{"formula": "Gd₆N₃Cl₄F₅", "sg": "P4̄m2, #115", "xc": "r2SCAN", "density [g/cm³]": 6.77, "cohesive energy [eV/atom]": 5.64}
{"formula": "KAl(CO3)(OH)2", "sg": "Cmcm", "xc": "r2SCAN+rVV10", "density [g/cm³]": 2.58, "energy above competing phases [meV/atom]": -13, "cohesive energy [eV/atom]": 5.16}
{"formula": "BaSb2O6", "sg": "P-31m", "xc": "PBE", "density [g/cm³]": 5.39, "energy above competing phases [meV/atom]": -179, "cohesive energy [eV/atom]": 4.75}
{"formula": "LiAl(SO₄)₂", "sg": "P3, #143", "xc": "r2SCAN", "density [g/cm³]": 1.94, "energy above competing phases [meV/atom]": 133, "cohesive energy [eV/atom]": 4.71}
{"formula": "potassium lithium cadmium sulfide KLiCdS₂", "sg": "R3m, #160", "xc": "r2SCAN+rVV10", "density [g/cm³]": 3.22, "energy above competing phases [meV/atom]": 25, "cohesive energy [eV/atom]": 3.22}
{"formula": "potassium gold fluoride KAuF₄", "sg": "I4/mcm, #140", "xc": "r2SCAN", "density [g/cm³]": 5.07, "energy above competing phases [meV/atom]": -123, "cohesive energy [eV/atom]": 3.26, "experiment": "density = 5.07 g/cm³ (KBrF4 type, powder, X-ray density)"}
{"formula": "RbCuSb₂Te₄", "sg": "Cmcm, #63", "xc": "r2SCAN", "density [g/cm³]": 5.67, "energy above competing phases [meV/atom]": 37, "cohesive energy [eV/atom]": 2.68}
{"formula": "Nd2GaGe2", "sg": "Cmcm", "xc": "r2SCAN", "density [g/cm³]": 7.10, "energy above competing phases [meV/atom]": 8, "states at Fermi level [per eV per atom]": 0.39}
{"formula": "LaCoNi4", "sg": "Cmmm", "xc": "r2SCAN", "density [g/cm³]": 8.42, "energy above competing phases [meV/atom]": 34, "cohesive energy [eV/atom]": 4.72, "states at Fermi level [per eV per atom]": 0.75}
{"formula": "Rh-Nb-In compound Rh₂NbIn", "sg": "Fm3̄m, #225", "xc": "r2SCAN", "density [g/cm³]": 10.56, "energy above competing phases [meV/atom]": 38, "cohesive energy [eV/atom]": 5.37, "states at Fermi level [per eV per atom]": 0.92}
{"formula": "strontium ruthenium oxide Sr₄Ru₃O₁₂", "sg": "R3̄, #148", "xc": "r2SCAN", "density [g/cm³]": 5.93, "energy above competing phases [meV/atom]": -3, "cohesive energy [eV/atom]": 5.23, "states at Fermi level [per eV per atom]": 0.37}
{"formula": "nickel gallium germanide Ni₃Ga₄Ge₃", "sg": "Im3̄m, #229", "xc": "r2SCAN", "density [g/cm³]": 7.49, "energy above competing phases [meV/atom]": 198, "cohesive energy [eV/atom]": 3.80, "states at Fermi level [per eV per atom]": 0.52}
{"formula": "magnesium zinc telluride Mg₃Zn₇Te₁₀", "sg": "P4̄m2, #115", "xc": "r2SCAN", "density [g/cm³]": 4.99, "energy above competing phases [meV/atom]": 13, "cohesive energy [eV/atom]": 2.61}
{"formula": "Li-Ti-Cu compound LiTiCu₂", "sg": "P4/nmm, #129", "xc": "r2SCAN", "density [g/cm³]": 5.53, "energy above competing phases [meV/atom]": 55, "cohesive energy [eV/atom]": 3.55, "states at Fermi level [per eV per atom]": 0.42}
{"formula": "sodalite-type SiO₂", "xc": "PBE", "density [g/cm³]": 1.64, "energy above competing phases [meV/atom]": 10, "cohesive energy [eV/atom]": 6.38, "experiment": "SiO2 (phase not stated): density = 2.6 g/cm³ (298 K), cohesive energy = 445.8 kcal/mol, or 6.444 eV per atom (crystalline)"}
{"formula": "TlAgO2F2", "sg": "P-1", "xc": "r2SCAN", "density [g/cm³]": 7.50, "energy above competing phases [meV/atom]": 160, "cohesive energy [eV/atom]": 3.00}
{"formula": "Ra₂NiPoO₆", "sg": "Fm3̄m, #225", "xc": "r2SCAN+U", "density [g/cm³]": 9.18}
{"formula": "KMn₄AsSe₃", "sg": "Amm2, #38", "xc": "r2SCAN+rVV10", "density [g/cm³]": 4.01, "cohesive energy [eV/atom]": 3.75}
{"formula": "Y-Au-Sn compound YAuSn", "sg": "R3m, #160", "xc": "r2SCAN+rVV10", "density [g/cm³]": 9.39, "energy above competing phases [meV/atom]": 41, "cohesive energy [eV/atom]": 4.80, "states at Fermi level [per eV per atom]": 0.11}
{"formula": "ScFe3C2", "sg": "P6/mmm", "xc": "r2SCAN", "density [g/cm³]": 6.69, "energy above competing phases [meV/atom]": 247, "cohesive energy [eV/atom]": 5.52, "states at Fermi level [per eV per atom]": 0.43}
{"formula": "Tl3AsO4", "sg": "P-43m", "xc": "r2SCAN", "density [g/cm³]": 7.43, "cohesive energy [eV/atom]": 3.61, "states at Fermi level [per eV per atom]": 0.06}
{"formula": "pyrochlore-type PbTiO₃", "xc": "r2SCAN+rVV10", "density [g/cm³]": 7.55, "energy above competing phases [meV/atom]": 213, "cohesive energy [eV/atom]": 5.70, "states at Fermi level [per eV per atom]": 0.41, "experiment": "PbTiO3 (P4mm): density = 7.9 g/cm³ (single crystal)"}
{"formula": "rhenium osmium boride Re₄Os₃B₃", "sg": "P6₃mc, #186", "xc": "r2SCAN", "density [g/cm³]": 18.97, "cohesive energy [eV/atom]": 7.41, "states at Fermi level [per eV per atom]": 0.58}
{"formula": "potassium manganese iron fluoride KMnFeF₇", "sg": "C2/c, #15", "xc": "r2SCAN+U", "density [g/cm³]": 3.15, "energy above competing phases [meV/atom]": 52}
{"formula": "lutetium platinum sulfide Lu₂PtS₄", "sg": "Cmmm, #65", "xc": "r2SCAN", "density [g/cm³]": 7.60, "cohesive energy [eV/atom]": 5.40}
{"formula": "nickel aluminum fluoride NiAlF₆", "sg": "R3̄, #148", "xc": "r2SCAN+U", "density [g/cm³]": 3.80, "energy above competing phases [meV/atom]": 41}
{"formula": "Mn3ScN3", "sg": "Cmcm", "xc": "r2SCAN", "density [g/cm³]": 5.26, "energy above competing phases [meV/atom]": 136, "cohesive energy [eV/atom]": 4.92, "states at Fermi level [per eV per atom]": 0.18}
{"formula": "Mn(BF₄)F", "sg": "Cmc2₁, #36", "xc": "r2SCAN+U", "density [g/cm³]": 2.56}
{"formula": "lithium nickel iron oxide LiNiFe₂O₄", "sg": "P1̄, #2", "xc": "r2SCAN+U", "density [g/cm³]": 5.31, "energy above competing phases [meV/atom]": 48}
{"formula": "TaBO₄", "sg": "I4₁/amd, #141", "xc": "PBEsol", "density [g/cm³]": 8.01, "experiment": "density = 7.86 g/cm³ (behierite)"}
{"formula": "silver cobalt chromium selenide AgCo₃CrSe₅", "sg": "R3m, #160", "xc": "r2SCAN", "density [g/cm³]": 5.71, "cohesive energy [eV/atom]": 3.71}
{"formula": "LiMgBN₂", "sg": "R3m, #160", "xc": "r2SCAN", "density [g/cm³]": 2.06, "energy above competing phases [meV/atom]": 16, "cohesive energy [eV/atom]": 4.87, "experiment": "LiMgBN2 (tetragonal): density = 1.81 g/cm³ (X-ray density)"}